Calculated properties

- Sc5HfN4 (C2/m), (001) surface: r²SCAN surface energy 1.78 J/m²
- Sr3AsP2 (P-62m), (11-21)-oriented surface: r²SCAN (remark: may be polar) surface energy 0.83 J/m²
- Ga4Y2Ba6O15 (P2/c), (101)-oriented surface: r²SCAN surface energy 0.94 J/m²
- Sc3As2S (Immm), (103)-oriented surface: GGA-PBEsol surface energy 0.72 J/m²
- PdHf (Cmcm), (111)-oriented surface: r²SCAN surface energy 1.69 J/m²
- Hf4AlN3 (P63/mmc), (10-13)-oriented surface: r²SCAN+rVV10 surface energy 2.46 J/m²
- PtCo4 (P21/m), (20-1)-oriented surface: r²SCAN+rVV10 surface energy 2.54 J/m²
- InAsTe3 (Cm), (110)-oriented surface: r²SCAN (remark: perhaps lowered by a distortion) surface energy 0.15 J/m²
- LaTl3O6 (P21/m), (100)-oriented surface: r²SCAN surface energy 0.80 J/m²
- Ti2Ge (I4/mcm), (312)-oriented surface: r²SCAN surface energy 2.04 J/m²
- EuPd2Al3 (P6/mmm), (21-31) surface: r²SCAN surface energy 1.32 J/m²
- Sc2Fe3Al (P63/mmc), (20-21) surface: r²SCAN surface energy 1.98 J/m²